Calculated properties

formula & method & α$_{V}$/3 at 100 K [10⁻⁶/K] & α$_{V}$/3 at 200 K [10⁻⁶/K] & α$_{V}$/3 at 300 K [10⁻⁶/K] & α$_{V}$/3 at 400 K [10⁻⁶/K] & α$_{V}$/3 at 500 K [10⁻⁶/K] & α$_{V}$/3 at 700 K [10⁻⁶/K] & experiment \\
\hline
AlB2-type chromium diboride & DFT-r2SCAN & 2.0 & 4.9 & 6.7 & 7.9 & 8.6 & 9.4 & linear thermal expansion coefficient = 10.5 10⁻⁶/K (300 to 1300 K) \\